DFT results

| compound | space group | method | volume [Å³/atom] |
|---|---|---|---|
| LaPd$_2$Si$_2$ | No. 139 | RPBE | 19.0 |